Relaxed structures from a DFT study of HCOOH adsorbed on Rh(111) precovered with 1.9 acac per nm²

They can include metastable forms and reference structures, such as a clean host or a free molecule. Learned potentials proposed many of the starting structures, and made any amorphous part.

A slab (C16H23O8Rh100), relaxed in rev-vdW-DF2 with the first 50 atoms held:
147
Lattice="13.4753 0 0 -6.7377 11.67 0 0 0 25" pbc="T T F"
Rh 0 1.556 6
Rh 2.695 1.556 6
Rh 5.39 1.556 6
Rh 8.085 1.556 6
Rh 10.78 1.556 6
Rh -1.347 3.89 6
Rh 1.348 3.89 6
Rh 4.043 3.89 6
Rh 6.738 3.89 6
Rh 9.433 3.89 6
Rh -2.695 6.224 6
Rh 0 6.224 6
Rh 2.695 6.224 6
Rh 5.39 6.224 6
Rh 8.085 6.224 6
Rh -4.043 8.558 6
Rh -1.347 8.558 6
Rh 1.348 8.558 6
Rh 4.043 8.558 6
Rh 6.738 8.558 6
Rh -5.39 10.892 6
Rh -2.695 10.892 6
Rh 0 10.892 6
Rh 2.695 10.892 6
Rh 5.39 10.892 6
Rh 1.348 0.778 8.2
Rh 4.043 0.778 8.2
Rh 6.738 0.778 8.2
Rh 9.433 0.778 8.2
Rh 12.128 0.778 8.2
Rh 0 3.112 8.2
Rh 2.695 3.112 8.2
Rh 5.39 3.112 8.2
Rh 8.085 3.112 8.2
Rh 10.78 3.112 8.2
Rh -1.347 5.446 8.2
Rh 1.348 5.446 8.2
Rh 4.043 5.446 8.2
Rh 6.738 5.446 8.2
Rh 9.433 5.446 8.2
Rh -2.695 7.78 8.2
Rh 0 7.78 8.2
Rh 2.695 7.78 8.2
Rh 5.39 7.78 8.2
Rh 8.085 7.78 8.2
Rh -4.043 10.114 8.2
Rh -1.347 10.114 8.2
Rh 1.348 10.114 8.2
Rh 4.043 10.114 8.2
Rh 6.738 10.114 8.2
Rh 10.777 4.664 10.345
Rh -1.351 7.002 10.331
Rh 0.01 0 10.352
Rh 2.704 0.001 10.353
Rh 5.381 0.009 10.393
Rh 8.091 0.002 10.365
Rh 10.778 0.007 10.355
Rh -1.351 2.339 10.351
Rh 1.327 2.324 10.399
Rh 4.038 2.336 10.379
Rh 6.749 2.325 10.396
Rh 9.416 2.327 10.369
Rh 0.002 4.683 10.384
Rh 2.692 4.666 10.396
Rh 5.379 4.652 10.366
Rh 8.08 4.675 10.378
Rh -4.04 7.003 10.364
Rh 1.351 6.999 10.378
Rh 4.034 7.005 10.379
Rh 6.753 6.992 10.363
Rh -5.368 9.331 10.375
Rh -2.69 9.336 10.41
Rh -0.004 9.343 10.357
Rh 2.686 9.36 10.372
Rh 5.397 9.354 10.383
Rh -1.345 3.888 12.509
Rh 1.318 3.881 12.52
Rh 6.755 3.9 12.508
Rh 9.448 3.884 12.514
Rh 5.397 6.233 12.502
Rh 6.734 8.548 12.501
Rh -1.304 8.557 12.529
Rh 1.375 8.58 12.499
Rh 4.053 8.565 12.515
Rh -5.354 10.884 12.511
Rh 0.004 10.884 12.503
Rh 5.457 10.856 12.535
Rh -0.009 1.526 12.593
Rh 2.711 1.559 12.616
Rh 5.39 1.58 12.621
Rh 8.106 1.554 12.598
Rh 10.785 1.585 12.564
Rh 4.035 3.905 12.581
Rh -2.713 6.186 12.553
Rh -0.05 6.231 12.594
Rh 2.685 6.242 12.621
Rh 8.075 6.217 12.619
Rh -2.694 10.882 12.579
Rh -4.04 8.517 12.687
Rh 2.718 10.891 12.699
O 12.489 0.404 14.265
O -0.994 7.398 14.272
C 11.203 0.886 14.497
C -2.268 6.881 14.493
H 4.539 7.22 14.503
O -3.355 11.286 14.484
C 3.378 0.968 14.597
O 8.227 1.101 14.61
O 8.239 6.56 14.642
C -3.277 7.976 14.643
C 3.496 11.426 14.642
C 4.779 1.517 14.681
O 4.206 3.84 14.673
O 2.425 6.107 14.755
C 8.795 7.742 14.836
C 2.08 11.598 14.795
C 5.037 2.903 14.98
H 5.49 0.813 15.136
H -2.883 8.912 15.066
H 0.268 10.465 15.146
H 3.927 10.517 15.085
H 6.943 8.783 15.218
H -1.556 2.746 15.309
H -1.494 5.032 15.279
H 1.352 1.038 15.36
C 11.164 1.982 15.539
H 2.255 2.578 15.536
H 6.596 4.293 15.503
C -2.274 5.768 15.518
O 4.36 7.056 15.5
C 2.334 1.484 15.573
H 10.17 2.448 15.577
H 10.222 5.274 15.552
C 3.22 6.425 15.642
C 7.971 8.737 15.615
H 1.767 9.599 15.594
H -5.056 9.739 15.598
C 1.278 10.583 15.575
H 7.03 2.554 15.749
C 6.228 3.3 15.806
H 11.396 1.548 16.53
H -2.054 6.197 16.515
H 2.639 1.184 16.595
H 1.163 10.948 16.612
H 2.991 6.195 16.695
H 7.904 8.385 16.66
H 5.893 3.377 16.857

A slab (C16H23O8Rh100), relaxed in rev-vdW-DF2 with the first 50 atoms held:
147
Lattice="13.4753 0 0 -6.7377 11.67 0 0 0 25" pbc="T T F"
Rh 0 1.556 6
Rh 2.695 1.556 6
Rh 5.39 1.556 6
Rh 8.085 1.556 6
Rh 10.78 1.556 6
Rh -1.347 3.89 6
Rh 1.348 3.89 6
Rh 4.043 3.89 6
Rh 6.738 3.89 6
Rh 9.433 3.89 6
Rh -2.695 6.224 6
Rh 0 6.224 6
Rh 2.695 6.224 6
Rh 5.39 6.224 6
Rh 8.085 6.224 6
Rh -4.043 8.558 6
Rh -1.347 8.558 6
Rh 1.348 8.558 6
Rh 4.043 8.558 6
Rh 6.738 8.558 6
Rh -5.39 10.892 6
Rh -2.695 10.892 6
Rh 0 10.892 6
Rh 2.695 10.892 6
Rh 5.39 10.892 6
Rh 1.348 0.778 8.2
Rh 4.043 0.778 8.2
Rh 6.738 0.778 8.2
Rh 9.433 0.778 8.2
Rh 12.128 0.778 8.2
Rh 0 3.112 8.2
Rh 2.695 3.112 8.2
Rh 5.39 3.112 8.2
Rh 8.085 3.112 8.2
Rh 10.78 3.112 8.2
Rh -1.347 5.446 8.2
Rh 1.348 5.446 8.2
Rh 4.043 5.446 8.2
Rh 6.738 5.446 8.2
Rh 9.433 5.446 8.2
Rh -2.695 7.78 8.2
Rh 0 7.78 8.2
Rh 2.695 7.78 8.2
Rh 5.39 7.78 8.2
Rh 8.085 7.78 8.2
Rh -4.043 10.114 8.2
Rh -1.347 10.114 8.2
Rh 1.348 10.114 8.2
Rh 4.043 10.114 8.2
Rh 6.738 10.114 8.2
Rh 0.002 4.667 10.348
Rh 1.356 6.999 10.347
Rh 6.742 6.998 10.346
Rh -5.387 9.336 10.345
Rh 2.693 9.336 10.342
Rh 0.026 0.007 10.41
Rh 2.703 0 10.351
Rh 10.791 0 10.354
Rh 1.337 2.329 10.377
Rh 4.045 2.341 10.365
Rh 6.731 2.316 10.363
Rh 9.455 2.321 10.377
Rh 12.127 2.326 10.366
Rh -2.696 4.679 10.378
Rh 2.724 4.655 10.387
Rh 5.393 4.667 10.363
Rh 8.083 4.655 10.353
Rh -1.358 7.003 10.367
Rh 4.059 7.026 10.425
Rh 9.424 6.972 10.403
Rh -2.695 9.328 10.352
Rh -0.027 9.328 10.402
Rh 5.396 9.347 10.353
Rh -1.351 11.662 10.432
Rh 1.352 11.653 10.395
Rh 2.678 1.594 12.496
Rh 8.101 1.577 12.506
Rh -1.338 3.911 12.504
Rh 1.348 3.912 12.52
Rh 9.434 3.878 12.509
Rh 0.022 6.209 12.502
Rh 2.688 6.225 12.524
Rh -4.067 8.549 12.527
Rh 1.327 8.52 12.501
Rh 6.734 8.589 12.488
Rh -2.714 10.946 12.549
Rh 2.649 10.867 12.525
Rh 0.008 1.571 12.594
Rh 5.404 1.575 12.564
Rh 6.761 3.886 12.563
Rh -2.722 6.206 12.591
Rh 8.044 6.225 12.584
Rh 5.384 6.315 12.554
Rh 4.007 8.595 12.609
Rh -5.362 10.89 12.593
Rh -0.008 10.896 12.604
Rh 5.41 10.887 12.557
Rh 10.782 1.56 12.7
Rh -1.369 8.535 12.689
Rh 4.06 3.901 12.75
O 6.595 5.972 14.26
O 3.533 10.056 14.269
O -3.916 10.538 14.279
C 6.415 4.611 14.503
C -3.705 9.18 14.491
C 4.615 10.898 14.503
C 10.91 0.651 14.649
O -0.359 1.627 14.617
O 5.168 1.888 14.593
O -2.462 6.471 14.612
C -2.252 8.874 14.641
C 4.961 4.3 14.681
C 11.821 1.746 14.83
C 4.403 2.988 14.787
C -1.73 7.55 14.816
O 0.365 10.693 14.793
H 9.92 0.772 15.111
H 2.577 1.885 15.147
H 4.378 5.115 15.13
H -1.664 9.687 15.082
H -1.673 3.888 15.171
H 0.09 6.461 15.203
H 7.776 8.708 15.178
H 8.412 4.471 15.277
H 5.757 9.289 15.352
H 6.081 1.194 15.502
C 7.406 4.1 15.528
C -4.657 8.558 15.487
C 3.141 2.734 15.57
H 7.427 3.006 15.571
C 11.399 2.962 15.616
H 2.487 3.617 15.593
C -0.458 7.332 15.599
H 9.008 7.481 15.576
H 0.196 8.213 15.576
C 5.558 10.352 15.551
H 6.501 10.914 15.565
H 10.307 3.049 15.687
C 0.51 11.298 15.859
O 6.727 0.768 16.212
H 7.132 4.488 16.528
H -4.513 9.04 16.473
H 5.079 10.432 16.546
H 3.416 2.461 16.605
H -1.655 2.874 16.633
H -0.731 7.106 16.646
H 1.146 10.859 16.651

A slab (C16H23O8Rh100), relaxed in rev-vdW-DF2 with the first 50 atoms held:
147
Lattice="13.4753 0 0 -6.7377 11.67 0 0 0 25" pbc="T T F"
Rh 0 1.556 6
Rh 2.695 1.556 6
Rh 5.39 1.556 6
Rh 8.085 1.556 6
Rh 10.78 1.556 6
Rh -1.347 3.89 6
Rh 1.348 3.89 6
Rh 4.043 3.89 6
Rh 6.738 3.89 6
Rh 9.433 3.89 6
Rh -2.695 6.224 6
Rh 0 6.224 6
Rh 2.695 6.224 6
Rh 5.39 6.224 6
Rh 8.085 6.224 6
Rh -4.043 8.558 6
Rh -1.347 8.558 6
Rh 1.348 8.558 6
Rh 4.043 8.558 6
Rh 6.738 8.558 6
Rh -5.39 10.892 6
Rh -2.695 10.892 6
Rh 0 10.892 6
Rh 2.695 10.892 6
Rh 5.39 10.892 6
Rh 1.348 0.778 8.2
Rh 4.043 0.778 8.2
Rh 6.738 0.778 8.2
Rh 9.433 0.778 8.2
Rh 12.128 0.778 8.2
Rh 0 3.112 8.2
Rh 2.695 3.112 8.2
Rh 5.39 3.112 8.2
Rh 8.085 3.112 8.2
Rh 10.78 3.112 8.2
Rh -1.347 5.446 8.2
Rh 1.348 5.446 8.2
Rh 4.043 5.446 8.2
Rh 6.738 5.446 8.2
Rh 9.433 5.446 8.2
Rh -2.695 7.78 8.2
Rh 0 7.78 8.2
Rh 2.695 7.78 8.2
Rh 5.39 7.78 8.2
Rh 8.085 7.78 8.2
Rh -4.043 10.114 8.2
Rh -1.347 10.114 8.2
Rh 1.348 10.114 8.2
Rh 4.043 10.114 8.2
Rh 6.738 10.114 8.2
Rh 0.002 4.667 10.349
Rh 1.356 6.997 10.349
Rh 6.743 6.998 10.346
Rh -5.385 9.335 10.348
Rh 2.695 9.336 10.346
Rh 0.026 0.006 10.41
Rh 2.7 0.002 10.35
Rh 5.373 0.003 10.408
Rh 10.791 0 10.359
Rh 1.337 2.33 10.378
Rh 4.045 2.343 10.366
Rh 6.733 2.317 10.368
Rh 9.455 2.321 10.383
Rh 12.127 2.326 10.367
Rh -2.696 4.679 10.381
Rh 2.723 4.657 10.387
Rh 5.394 4.668 10.363
Rh 8.084 4.654 10.355
Rh -1.358 7.004 10.368
Rh 4.059 7.026 10.425
Rh 9.424 6.972 10.406
Rh -2.696 9.328 10.352
Rh -0.026 9.322 10.383
Rh 5.397 9.347 10.354
Rh 1.357 11.654 10.386
Rh 2.682 1.592 12.498
Rh 8.095 1.559 12.521
Rh -1.339 3.91 12.507
Rh 1.348 3.913 12.521
Rh 9.433 3.876 12.513
Rh 0.022 6.211 12.503
Rh 2.687 6.226 12.523
Rh -4.059 8.549 12.533
Rh 1.318 8.532 12.51
Rh 6.738 8.588 12.49
Rh -2.7 10.948 12.55
Rh -0.012 10.883 12.517
Rh 0.009 1.569 12.594
Rh 5.41 1.566 12.58
Rh 6.759 3.883 12.562
Rh -2.718 6.209 12.597
Rh 8.046 6.224 12.588
Rh 5.384 6.316 12.554
Rh 4.006 8.596 12.608
Rh -5.359 10.889 12.594
Rh 2.626 10.864 12.552
Rh 5.412 10.885 12.553
Rh 10.781 1.556 12.694
Rh 4.056 3.901 12.732
Rh -1.356 8.549 12.698
O 6.587 5.963 14.261
O 3.549 10.043 14.265
O -3.904 10.542 14.275
C 6.396 4.607 14.508
C -3.683 9.188 14.497
C 4.628 10.89 14.503
C 10.921 0.639 14.647
O -0.351 1.628 14.614
O 5.204 1.905 14.61
O -2.432 6.484 14.612
C -2.228 8.893 14.648
C 4.941 4.295 14.67
C 11.829 1.733 14.835
C 4.416 2.97 14.806
C -1.706 7.568 14.82
H 9.929 0.751 15.106
H 4.349 5.106 15.114
H -1.651 9.706 15.105
H 2.605 1.842 15.164
H -1.694 3.874 15.18
H 0.131 6.502 15.208
H 7.8 8.711 15.191
H 8.392 4.397 15.273
H 5.776 9.279 15.343
C 7.372 4.063 15.524
C -4.631 8.564 15.496
C 5.575 10.341 15.544
H 5.628 0.704 15.585
C 3.154 2.703 15.584
C 11.396 2.941 15.626
H 7.349 2.967 15.569
H 2.487 3.575 15.602
C -0.439 7.355 15.612
H 9.038 7.488 15.586
H 0.202 8.248 15.614
H 6.517 10.905 15.558
H 10.304 3.002 15.713
O 7.991 0.796 16.045
O -0.827 11.563 16.135
C 0.48 11.586 16.373
H 7.115 4.469 16.521
H -4.483 9.048 16.48
H 5.098 10.418 16.54
H 3.431 2.439 16.621
H -1.645 2.856 16.639
H -0.719 7.108 16.652
H 0.793 10.677 16.927

A slab (C16H23O8Rh100), relaxed in rev-vdW-DF2 with the first 50 atoms held:
147
Lattice="13.4753 0 0 -6.7377 11.67 0 0 0 25" pbc="T T F"
Rh 0 1.556 6
Rh 2.695 1.556 6
Rh 5.39 1.556 6
Rh 8.085 1.556 6
Rh 10.78 1.556 6
Rh -1.347 3.89 6
Rh 1.348 3.89 6
Rh 4.043 3.89 6
Rh 6.738 3.89 6
Rh 9.433 3.89 6
Rh -2.695 6.224 6
Rh 0 6.224 6
Rh 2.695 6.224 6
Rh 5.39 6.224 6
Rh 8.085 6.224 6
Rh -4.043 8.558 6
Rh -1.347 8.558 6
Rh 1.348 8.558 6
Rh 4.043 8.558 6
Rh 6.738 8.558 6
Rh -5.39 10.892 6
Rh -2.695 10.892 6
Rh 0 10.892 6
Rh 2.695 10.892 6
Rh 5.39 10.892 6
Rh 1.348 0.778 8.2
Rh 4.043 0.778 8.2
Rh 6.738 0.778 8.2
Rh 9.433 0.778 8.2
Rh 12.128 0.778 8.2
Rh 0 3.112 8.2
Rh 2.695 3.112 8.2
Rh 5.39 3.112 8.2
Rh 8.085 3.112 8.2
Rh 10.78 3.112 8.2
Rh -1.347 5.446 8.2
Rh 1.348 5.446 8.2
Rh 4.043 5.446 8.2
Rh 6.738 5.446 8.2
Rh 9.433 5.446 8.2
Rh -2.695 7.78 8.2
Rh 0 7.78 8.2
Rh 2.695 7.78 8.2
Rh 5.39 7.78 8.2
Rh 8.085 7.78 8.2
Rh -4.043 10.114 8.2
Rh -1.347 10.114 8.2
Rh 1.348 10.114 8.2
Rh 4.043 10.114 8.2
Rh 6.738 10.114 8.2
Rh 0.002 4.667 10.349
Rh 1.356 6.997 10.349
Rh 6.743 6.998 10.346
Rh -5.385 9.335 10.348
Rh 2.695 9.336 10.346
Rh 0.026 0.006 10.41
Rh 2.7 0.002 10.35
Rh 5.373 0.003 10.408
Rh 10.791 0 10.359
Rh 1.337 2.33 10.378
Rh 4.045 2.343 10.366
Rh 6.733 2.317 10.368
Rh 9.455 2.321 10.383
Rh 12.128 2.326 10.367
Rh -2.696 4.679 10.381
Rh 2.723 4.657 10.387
Rh 5.394 4.668 10.363
Rh 8.084 4.654 10.355
Rh -1.358 7.004 10.368
Rh 4.06 7.026 10.425
Rh 9.424 6.972 10.406
Rh -2.695 9.328 10.352
Rh -0.026 9.323 10.383
Rh 5.397 9.347 10.354
Rh 1.357 11.654 10.386
Rh 2.682 1.592 12.498
Rh 8.095 1.559 12.521
Rh -1.339 3.91 12.507
Rh 1.348 3.913 12.521
Rh 9.433 3.876 12.512
Rh 0.022 6.211 12.503
Rh 2.687 6.226 12.524
Rh -4.059 8.549 12.533
Rh 1.318 8.532 12.51
Rh 6.738 8.588 12.49
Rh -2.699 10.948 12.55
Rh -0.012 10.883 12.517
Rh 0.009 1.57 12.594
Rh 5.41 1.567 12.58
Rh 6.759 3.883 12.562
Rh -2.719 6.209 12.597
Rh 8.046 6.224 12.587
Rh 5.384 6.316 12.554
Rh 4.006 8.596 12.608
Rh -5.358 10.889 12.594
Rh 2.626 10.864 12.552
Rh 5.413 10.885 12.553
Rh 10.781 1.556 12.694
Rh 4.056 3.902 12.733
Rh -1.356 8.549 12.698
O 6.587 5.963 14.261
O 3.55 10.044 14.265
O -3.904 10.542 14.275
C 6.396 4.608 14.507
C -3.683 9.189 14.497
C 4.628 10.89 14.503
C 10.921 0.64 14.647
O -0.351 1.63 14.614
O 5.205 1.906 14.61
O -2.434 6.484 14.612
C -2.228 8.892 14.648
C 4.941 4.295 14.67
C 11.83 1.734 14.835
C 4.416 2.971 14.807
C -1.707 7.567 14.821
H 9.929 0.751 15.104
H 4.35 5.107 15.115
H -1.651 9.705 15.105
H 2.604 1.845 15.167
H -1.696 3.875 15.179
H 0.13 6.5 15.207
H 7.8 8.714 15.191
H 8.392 4.398 15.271
H 5.775 9.28 15.345
C 7.373 4.063 15.523
C -4.631 8.566 15.496
C 5.575 10.342 15.545
H 5.623 0.704 15.581
C 3.155 2.704 15.587
C 11.395 2.942 15.625
H 7.35 2.968 15.568
H 2.49 3.577 15.607
C -0.441 7.353 15.613
H 9.036 7.489 15.586
H 0.2 8.245 15.617
H 6.518 10.905 15.558
H 10.303 3.002 15.713
O 7.989 0.798 16.026
O -0.827 11.561 16.127
C 0.482 11.585 16.354
H 7.117 4.47 16.52
H -4.483 9.049 16.48
H 5.098 10.421 16.54
H 3.433 2.439 16.623
H -1.644 2.859 16.637
H -0.722 7.103 16.652
H 0.801 10.674 16.901
